Simulation summary

HSE06 gives trigonal Sn2S2SeTe (P3m1) a calculated band gap E_g of 0.00 eV.